DFT results

Task: estimate the r²SCAN result for Sc2GaN3 in P63/mmc.
Answer: calculated band gap E<sub>g</sub> 1.87 eV

Task: estimate the GGA-PBEsol result for O3-NaScO2 in R-3m (+3% biaxial strain in the (0001) plane).
Answer: calculated band gap E<sub>g</sub> 4.00 eV

Q: What does LDA give for ordered Sn<sub>0.5</sub>Ge<sub>0.5</sub>Te<sub>2</sub> in Cmc2<sub>1</sub>, orthorhombic?
A: The calculated band gap E<sub>g</sub> is 0.00 eV.

Task: estimate the GW (G0W0@PBE) result for ScBN<sub>2</sub> in P3m1, trigonal.
Answer: calculated band gap E<sub>g</sub> 2.92 eV

Q: What does PBE+D3(BJ) give for HfTe2 in P-3m1 (-2% biaxial strain in the (0001) plane)?
A: The calculated band gap E<sub>g</sub> is 0.00 eV.

Q: What does GGA-PBE give for Ge<sub>2</sub>SbAuTe<sub>5</sub> in P3m1, trigonal (biaxially strained by -1% in the (0001) plane)?
A: The calculated band gap E<sub>g</sub> is 0.00 eV.

Q: What does LDA give for Fe<sub>3</sub>NiB<sub>2</sub> in Fmm2, orthorhombic (sheared by +3.38% between the [001] and [100] axes)?
A: The calculated band gap E<sub>g</sub> is 0.00 eV.

Task: estimate the HSE06@PBE result for ordered Na<sub>0.5</sub>Li<sub>0.5</sub>BiO<sub>3</sub> in R3, rhombohedral.
Answer: calculated band gap E<sub>g</sub> 2.50 eV

Q: What does HSEsol give for Y<sub>2</sub>O<sub>3</sub> in P4<sub>2</sub>/mcm, tetragonal (at the lattice parameters of Bi<sub>2</sub>O<sub>3</sub>)?
A: The calculated band gap E<sub>g</sub> is 1.71 eV.
Measurements on unstrained Y2O3 (Ia-3) find a band gap of 5.6 eV (approximate value).

Task: estimate the LDA result for Na2H in P-3m1.
Answer: calculated band gap E<sub>g</sub> 0.00 eV

Q: What does GGA-PBEsol give for a sheet of SnSiSSe3 (on the lattice of SnGeSSe3)?
A: The calculated band gap E<sub>g</sub> is 0.19 eV.

Q: What does LAK give for 10H-SiC in P3m1 (-1.2% uniaxial strain along [0001])?
A: The calculated band gap E<sub>g</sub> is 2.78 eV.
In the lab, unstrained SiC (4H) shows a band gap of 3.2 eV (approximate value).

Task: estimate the GGA-PBE result for ReFeAs in P-62m (at 5 GPa).
Answer: calculated band gap E<sub>g</sub> 0.00 eV

Q: What does HSE give for rutile TiO<sub>2</sub>?
A: The calculated band gap E<sub>g</sub> is 3.18 eV.
As measured, it has a band gap of 3.0 eV (rutile, direct).

Q: What does LAK give for Zr3TiN4 in P4/mmm (+1.5% biaxial strain in the (001) plane)?
A: The calculated band gap E<sub>g</sub> is 0.00 eV.

Task: estimate the HSE06@PBE result for ZnCd2Se2Te in P3m1.
Answer: calculated band gap E<sub>g</sub> 1.22 eV

Q: What does LDA give for Ni<sub>3</sub>Al<sub>7</sub> in Im-3m, cubic?
A: The calculated band gap E<sub>g</sub> is 0.00 eV.

Task: estimate the GGA-PBE result for GeSi<sub>2</sub>O<sub>6</sub> in C222, orthorhombic (ε<sub>biax</sub> = -2.25% in the (001) plane, all other strains zero).
Answer: calculated band gap E<sub>g</sub> 4.86 eV

Q: What does HSE give for BaSnTi<sub>2</sub>O<sub>6</sub> in I4mm, tetragonal?
A: The calculated band gap E<sub>g</sub> is 2.68 eV.

Q: What does vdW-DF-cx give for L12 NbRh<sub>3</sub>?
A: The calculated band gap E<sub>g</sub> is 0.00 eV.

Q: What does AM05 give for BaFe<sub>2</sub>PbO<sub>6</sub> in P4/mmm, tetragonal?
A: The calculated band gap E<sub>g</sub> is 0.00 eV.

Task: estimate the r²SCAN result for MgTi<sub>4</sub>O<sub>8</sub> in R-3m, rhombohedral.
Answer: calculated band gap E<sub>g</sub> 0.00 eV

Q: What does AM05 give for Na<sub>3</sub>ScCl<sub>6</sub> in P2<sub>1</sub>/c, monoclinic?
A: The calculated band gap E<sub>g</sub> is 3.94 eV.

Q: What does HSE06+D3(BJ)-ATM give for Y<sub>2</sub>InN<sub>3</sub> in P-3m1, trigonal (at a pressure of 5 GPa)?
A: The calculated band gap E<sub>g</sub> is 2.31 eV.